First-principles data

Q: What does r2SCAN give for the (11-20) surface of Hf2ZrN2 (R3m) (8.0 Å film)?
A: The electron work function is 3.45 eV.

Task: estimate the HSE06 result for ZrNiBi (1 1 0) (F-43m, #216) (d_slab = 8.8 Å) (remark: doubtful: it includes the strain energy of another functional's geometry).
Answer: surface energy per unit area 0.98 J m-2

Task: estimate the PET-MAD-S 1.6 (machine-learned potential) result for ReB2-type tungsten diboride (10-10) (P63/mmc, #194) (d_slab = 5.0 Å) (remark: doubtful).
Answer: surface energy per unit area 2.96 J m-2

Task: estimate the LDA result for a Si dopant on a Ga site (next to 4 As) in InGa2NAs2 (Imm2, #44) (x_Si = 10%).
Answer: density of electronic states g(E) within roughly 0.4 eV on either side of the Fermi level 0.129 states/eV per atom

Task: estimate the r2SCAN result for a neutral Co vacancy (next to 4 B, 4 Co and 7 Fe) in Fe5Co3B4 (Cm) (36-atom cell).
Answer: density of electronic states g(E) within roughly 0.4 eV on either side of the Fermi level 0.518 states/eV per atom, degree of spin polarisation around E_F -49.90 %, total magnetic moment per cell 45.84 μB and maximum site-projected spin moment 2.811 μB

Q: What does vdW-DF2 give for a (100) slab of Rh2InSn (thickness ≈ 9 Å, indexed as {110} in the underlying cubic cell, Ga substituted for the outermost In)?
A: The calculated bandgap is 0.00 eV.

Task: estimate the HSE12s result for SrAu2Ge2 (1 1 0) (P4/nmm, #129) (d_slab = 4.4 Å).
Answer: electron work function 3.30 eV

Task: estimate the PET-OMat-S (machine-learned potential) result for WCo2Ni (I4/mmm, #139) (remark: without LO-TO splitting).
Answer: highest-frequency Γ mode without LO–TO splitting 243 cm-1

Task: estimate the PBEsol result for a neutral Al vacancy in Au5Al (P-62m) (36-atom cell, Au-rich).
Answer: formation energy 0.64 eV

Task: estimate the HSE06 result for the (001) surface of VSn (I4/mmm) (7.4 Å film).
Answer: calculated bandgap 0.00 eV

Task: estimate the LDA result for As substituting for S (next to 2 S) in NaTlS3 (Cm) (1 in 18).
Answer: total magnetic moment per cell 1 μB and maximum site-projected spin moment 0.503 μB

Task: estimate the r2SCAN result for an In dopant on a Pd site in MgSc4PdCu2 (R-3m, #166) (1 out of 4).
Answer: density of electronic states g(E) within roughly 0.4 eV on either side of the Fermi level 0.772 states/eV per atom